Calculated properties

r²SCAN gives the cesium actinium titanium oxide CsAcTiO$_{4}$ (space group P2$_{1}$/m, monoclinic) a 3d orbital population per Ti atom (occupied states) of 2.1, a Ti 3d-band center vs. VBM (occupied states) of -1.80 eV, a 2p orbital population per O atom (occupied states) of 4.9 and an O 2p-band center vs. VBM (occupied states) of -1.21 eV.
r²SCAN gives LaAu2Sn2 (space group I4/mmm) a 5s orbital population per Sn atom (occupied states) of 1.5, a Sn 5s-band center vs. E$_{F}$ (occupied states) of -7.45 eV, a 5p orbital population per Sn atom (occupied states) of 2.8 and a Sn 5p-band center vs. E$_{F}$ (occupied states) of -3.56 eV.
r²SCAN predicts that SrMnAl4 (space group Pmma) has a 3d orbital population per Mn atom (occupied states) of 5.9, a Mn 3d-band center vs. E$_{F}$ (occupied states) of -2.43 eV, a 3p orbital population per Al atom (occupied states) of 2.3 and an Al 3p-band center vs. E$_{F}$ (occupied states) of -3.09 eV.
r²SCAN gives NdIrSi (space group P213) a 5d orbital population per Nd atom (occupied states) of 2.1, a Nd 5d-band center vs. E$_{F}$ (occupied states) of -2.33 eV, a 5d orbital population per Ir atom (occupied states) of 8.2, an Ir 5d-band center vs. E$_{F}$ (occupied states) of -2.88 eV, a 3p orbital population per Si atom (occupied states) of 2.8 and a Si 3p-band center vs. E$_{F}$ (occupied states) of -3.28 eV.
r²SCAN gives Ir5GaAl4 (space group P4/mmm) a 5d orbital population per Ir atom (occupied states) of 8.2, an Ir 5d-band center vs. E$_{F}$ (occupied states) of -4.21 eV, a 4s orbital population per Ga atom (occupied states) of 1.0, a Ga 4s-band center vs. E$_{F}$ (occupied states) of -9.29 eV, a 4p orbital population per Ga atom (occupied states) of 2.2 and a Ga 4p-band center vs. E$_{F}$ (occupied states) of -5.96 eV.
r2SCAN+rVV10 predicts that KTl2InBr6 (space group R-3) has a 3p orbital population per K atom (occupied states) of 6.0, a K 3p-band center vs. VBM (occupied states) of -12.17 eV, a 6s orbital population per Tl atom (occupied states) of 2.0, a Tl 6s-band center vs. VBM (occupied states) of -3.26 eV, a 6p orbital population per Tl atom (occupied states) of 0.7 and a 5s orbital population per In atom (occupied states) of 0.9.
r²SCAN predicts that perite BiPbO$_{2}$Cl has a 6p orbital population per Bi atom (occupied states) of 1.4, a Bi 6p-band center vs. VBM (occupied states) of -3.23 eV, a 2p orbital population per O atom (occupied states) of 4.9, an O 2p-band center vs. VBM (occupied states) of -2.45 eV, a 3p orbital population per Cl atom (occupied states) of 5.6 and a Cl 3p-band center vs. VBM (occupied states) of -1.80 eV.
r²SCAN predicts that the calcium nickel copper arsenide Ca$_{2}$Ni$_{3}$CuAs$_{4}$ (space group P$\bar{4}$m2, tetragonal) has a 4p orbital population per As atom (occupied states) of 4.1 and an As 4p-band center vs. E$_{F}$ (occupied states) of -3.96 eV.
r²SCAN gives the barium gallium germanide Ba$_{3}$Ga$_{2}$Ge$_{2}$ (space group C2/m, monoclinic) a 5p orbital population per Ba atom (occupied states) of 6.0, a Ba 5p-band center vs. E$_{F}$ (occupied states) of -13.88 eV, a 4s orbital population per Ga atom (occupied states) of 1.3, a Ga 4s-band center vs. E$_{F}$ (occupied states) of -6.13 eV, a 4p orbital population per Ga atom (occupied states) of 2.5 and a Ga 4p-band center vs. E$_{F}$ (occupied states) of -2.29 eV.
r²SCAN predicts that TlSi3BO8 (space group P-1) has a 6s orbital population per Tl atom (occupied states) of 1.9, a Tl 6s-band center vs. VBM (occupied states) of -2.04 eV, a 6p orbital population per Tl atom (occupied states) of 0.4, a Tl 6p-band center vs. VBM (occupied states) of -2.60 eV, a 3p orbital population per Si atom (occupied states) of 0.9 and a Si 3p-band center vs. VBM (occupied states) of -5.22 eV.
r2SCAN+U+rVV10 gives the copper iron chloride Cu$_{2}$FeCl$_{6}$ (space group Ima2, orthorhombic) a 3d orbital population per Cu atom (occupied states) of 9.6, a Cu 3d-band center vs. VBM (occupied states) of -2.46 eV, a 3d orbital population per Fe atom (occupied states) of 5.8, a Fe 3d-band center vs. VBM (occupied states) of -6.20 eV, a 3p orbital population per Cl atom (occupied states) of 5.5 and a Cl 3p-band center vs. VBM (occupied states) of -2.60 eV.
r2SCAN+U predicts that the scandium neptunium oxide ScNpO$_{4}$ (space group Cmmm, orthorhombic) has a 2p orbital population per O atom (occupied states) of 4.7 and an O 2p-band center vs. VBM (occupied states) of -3.16 eV.
r²SCAN gives the lanthanum zirconium arsenide LaZrAs$_{2}$ (space group R$\bar{3}$m, rhombohedral) a 5d orbital population per La atom (occupied states) of 2.1, a 4f orbital population per La atom (occupied states) of 0.2, a La 4f-band center vs. E$_{F}$ (occupied states) of -1.96 eV, a 4d orbital population per Zr atom (occupied states) of 2.8, a Zr 4d-band center vs. E$_{F}$ (occupied states) of -2.95 eV and a 4s orbital population per As atom (occupied states) of 1.5.
r²SCAN predicts that the Mg-In-Sn compound Mg$_{5}$In$_{12}$Sn$_{2}$ (space group C2/m, monoclinic) has a 5p orbital population per Sn atom (occupied states) of 2.5 and a Sn 5p-band center vs. E$_{F}$ (occupied states) of -3.03 eV.
r²SCAN gives Pb3Zr2TiO9 (space group P3m1) a 3d orbital population per Ti atom (occupied states) of 1.9, a Ti 3d-band center vs. VBM (occupied states) of -3.16 eV, a 2p orbital population per O atom (occupied states) of 4.9 and an O 2p-band center vs. VBM (occupied states) of -2.24 eV.
r2SCAN+rVV10 gives the gold bismuth antimonide Au$_{3}$Bi$_{2}$Sb$_{2}$ (space group C2/m, monoclinic) a 5s orbital population per Sb atom (occupied states) of 1.8, a Sb 5s-band center vs. E$_{F}$ (occupied states) of -9.50 eV, a 5p orbital population per Sb atom (occupied states) of 3.4 and a Sb 5p-band center vs. E$_{F}$ (occupied states) of -3.58 eV.